At the r²SCAN+DMFT at 600 K with a fixed double counting, paramagnetic level, ScZr4Ti3Fe16 (#215) (double counting: fixed, bands: r2scan, kelvin: 600) shows a paramagnet's gap by DMFT of 0.0 eV.
At the r²SCAN+DMFT at 600 K with a fixed double counting, paramagnetic level, Fe2Ru3Si (#164) (double counting: fixed, bands: r2scan, kelvin: 600) shows a paramagnet's gap by DMFT of 0.0 eV, a paramagnet's largest lasting local moment along one axis by DMFT of 2.48 μB and a largest instantaneous local moment along one axis by DMFT of 2.75 μB.
At the r²SCAN+DMFT at 600 K with a fixed double counting, paramagnetic level, Co9Ge (#155) (double counting: fixed, bands: r2scan, kelvin: 600) shows a paramagnet's gap by DMFT of 0.0 eV, a paramagnet's largest lasting local moment along one axis by DMFT of 0.72 μB and a largest instantaneous local moment along one axis by DMFT of 1.58 μB.
At the r²SCAN+DMFT at 600 K, paramagnetic level, Sr2MnGeO6 (#225) (double counting: following, kelvin: 600) shows a paramagnet's gap by DMFT of 2.3 eV, a paramagnet's largest lasting local moment along one axis by DMFT of 2.94 μB and a largest instantaneous local moment along one axis by DMFT of 3.13 μB.
At the PBEsol+DMFT at 600 K with a fixed double counting, paramagnetic level, Ti2MoFe6 (#141) (double counting: fixed, bands: pbesol, kelvin: 600) shows a paramagnet's gap by DMFT of 0.0 eV, a mass enhancement by DMFT of 2.11, an electronic heat capacity coefficient γ by DMFT, per formula unit of 85.0 mJ/(mol K²), a paramagnet's largest lasting local moment along one axis by DMFT of 0.93 μB and a largest instantaneous local moment along one axis by DMFT of 2.03 μB.
According to r²SCAN+DMFT at 600 K with a fixed double counting, paramagnetic, Fe7Ni2Al (#123) (double counting: fixed, bands: r2scan, kelvin: 600) has a paramagnet's gap by DMFT of 0.0 eV.
At the PBEsol+DMFT at 600 K with a fixed double counting, paramagnetic level, Hf2Ni9Ge (#123) (double counting: fixed, bands: pbesol, kelvin: 600) shows a paramagnet's gap by DMFT of 0.0 eV, a mass enhancement by DMFT of 1.27, an electronic heat capacity coefficient γ by DMFT, per formula unit of 5.3 mJ/(mol K²), a paramagnet's largest lasting local moment along one axis by DMFT of 0.04 μB and a largest instantaneous local moment along one axis by DMFT of 1.01 μB.
At the r²SCAN+DMFT at 600 K with a fixed double counting, paramagnetic level, ScMnAl2Si2 (#194) (double counting: fixed, bands: r2scan, kelvin: 600) shows a paramagnet's gap by DMFT of 0.0 eV, a mass enhancement by DMFT of 1.16, an electronic heat capacity coefficient γ by DMFT, per formula unit of 3.4 mJ/(mol K²), a paramagnet's largest lasting local moment along one axis by DMFT of 0.17 μB and a largest instantaneous local moment along one axis by DMFT of 1.81 μB.